Computed values

Compound, Symmetry, Case, Theory, Remark, Result
Ca2MgPAs(110), "Cmc21, no. 36", 12.2 Å thin film, rVV10, -, electron affinity 2.61 eV
AlGa, R-3m, "neutral Al vacancy, under -1.5% of biaxial strain in the (0001) plane ({111} on the underlying cubic axes), 32-atom cell", r2SCAN, doubtful, density of states within about 0.4 eV of the Fermi level 0.316 states/eV per atom
LaRuSbO6, "P312, no. 149", -, MACE-MPA-0 (machine-learned potential), -, volume 14.1 Å³ per atom
MoIr3Al2, P4/mmm, "(110) surface, 12.2 Å film", PBEsol, -, density of states within about 0.2 eV of the Fermi level 0.532 states/eV per atom